Simulation summary

amorphous SiO2 with a surface OH density of 4.1 nm⁻², adsorbed product of the step O-H* + O-ZnMe* → (O)2Zn* + CH4 (earlier: ZnMe2 binds at O-H and loses Me as CH4), coverage 0.69 per nm² by r2SCAN on r2SCAN+rVV10 geometries (remark: one small patch, and a learned potential made the glass; the surface is metastable, as it has a lower form; the product may have lower forms) → shift of the vacuum level by the adsorbate (relative to the adsorbate-free surface) 0.01 eV
(2×1)-reconstructed Ge(100) surface with one Ge–OH and one Ge–H per dimer, all Ge–OH on the same side of the row, reacted SiH2I2 (split into H3IO2Si (with H2O2 from the slab, with no bond to the surface), H (on Ge) and I (on Ge)), coverage 0.78 per nm² by r2SCAN on r2SCAN+rVV10 geometries (remark: other products may be lower) → shift of the vacuum level by the adsorbate (relative to the adsorbate-free surface) 0.24 eV